Computed values

* 3C-SiC in F-43m, Ti on Si's site, neutral, 1e20 defects/cm³: PBEsol (partly with r2SCAN force constants) + T-matrix and Boltzmann transport (remark: the same calculation in r2SCAN missed its lab check; from a small supercell, whose images affect the defect strongly) mean phonon-defect scattering rate from the mass change alone (2 THz) 0.040 ns⁻¹, mean phonon-defect scattering rate from the mass change alone (3 THz) 0.24 ns⁻¹, mean phonon-defect scattering rate from the mass change alone (4 THz) 0.97 ns⁻¹, mean phonon-defect scattering rate from the mass change alone (6 THz) 11 ns⁻¹, mean phonon-defect scattering rate from the mass change alone (8 THz) 53 ns⁻¹, mean phonon-defect scattering rate from the mass change alone (12 THz) 28 ns⁻¹